Sc2InAl3N6 (space group Pm) by HSE => theoretical band gap 2.6 eV